C (carbon) [Fd-3m], Sn-vacancy complex (SnC–VC), minimum-energy configuration at every charge state; DD-r²SCAN; lowest principal elastic dipole moment at charge 0 (positive sign: defect expands the lattice): 2.0 eV; middle principal value of the elastic dipole tensor P_ij at q = 0 (positive = expands the crystal): 44.6 eV; maximum eigenvalue of the elastic dipole tensor P_ij for q = 0 (positive = expansive): 44.6 eV
rutile SnO2 [P42/mnm], Cd on Sn's site, net spin 2 μB at charge 0 and 1 μB at charge -1; HSE06 + one-dimensional multiphonon theory (remark: the carrier changes its orbital on the way; from an extrapolated curve; other routes probably dominate; such values missed their lab check badly, and real capture can be far faster); direct non-radiative multiphonon capture cross-section for electrons at 300 K, defect initially in charge state 0: 1.1e-21 cm²; direct non-radiative multiphonon capture cross-section for electrons at 150 K, defect initially in charge state 0: 3e-22 cm²; direct non-radiative multiphonon capture cross-section for electrons at 450 K, defect initially in charge state 0: 5.7e-21 cm²; electron capture coefficient C_n at 300 K by direct multiphonon capture, initial charge state 0: 2.6e-14 cm³/s; local Arrhenius activation energy of the electron-capture cross-section σ_n at about 300 K, trap charge 0 before capture: 0.09 eV